DFT (PBEsol) predicts that WPt2Ni (I4/mmm) has an elastic Debye temperature of 362.6 K.
DFT (PBEsol) predicts that InVO4 (indium orthovanadate) (Cmcm) has an elastic Debye temperature of 414.9 K.
BEEF-vdW predicts that TaPt (P4/mmm) has an elastic Debye temperature of 317.4 K.
DFT (PBEsol) predicts that Zn5S2Te3 (Imm2) has an elastic Debye temperature of 260.9 K.
DFT (PBEsol) predicts that PbSi7C2Ge6 (Imm2) has an elastic Debye temperature of 326.0 K.
DFT (PBEsol) predicts that LaPdAs2 (R-3m) has an elastic Debye temperature of 231.4 K.
DFT (PBEsol) predicts that Y4Te3Se4 (C2/m) has an elastic Debye temperature of 229.6 K.
BEEF-vdW gives Mg2PbSiAs4 (I-4) an elastic Debye temperature of 248.8 K.
DFT (PBEsol) gives Au3VS3Se (R3m) an elastic Debye temperature of 187.0 K.
DFT (PBEsol) gives BeCuGaSe3 (Cm) an elastic Debye temperature of 321.6 K.
vdW-DF-cx gives NaLiCdSnTe4 (I-4) an elastic Debye temperature of 111.6 K.
DFT (PBEsol) predicts that BaNiSnSb (Cmcm) has an elastic Debye temperature of 232.0 K.
PET-MAD-S 1.6 (machine-learned potential) gives InGaAl3As5 (Imm2) an elastic Debye temperature of 329.6 K.
PET-OMat-S (machine-learned potential) gives LaRhGa (Amm2) an elastic Debye temperature of 202.9 K.
r2SCAN meta-GGA gives MgSO4 (anhydrous magnesium sulfate) (Cmcm) an elastic Debye temperature of 647.0 K.
DFT (PBEsol) predicts that Pb4SnTe5 (Immm) has an elastic Debye temperature of 192.8 K.
HSE06 hybrid DFT predicts that IrPt2Sn (P4/mmm) has an elastic Debye temperature of 313.9 K.
SevenNet-0 (machine-learned potential) gives In2AlGaSe4 (P1) an elastic Debye temperature of 135.9 K.
rVV10 predicts that TlSnF3 (R-3) has an elastic Debye temperature of 97.74 K.
DFT-LDA gives Ti2Pt2GeSn (R3m) an elastic Debye temperature of 315.6 K.
DFT (PBEsol) predicts that PbBiF5 (C2/c) has an elastic Debye temperature of 195.9 K.
HSE06 hybrid DFT predicts that IrAgCu2 (P4/mmm) has an elastic Debye temperature of 267.4 K.
DFT (PBEsol) gives TlPSSe2 (Immm) an elastic Debye temperature of 146.1 K.
r2SCAN meta-GGA predicts that SnSi3O8 (C2/m) has an elastic Debye temperature of 932.9 K.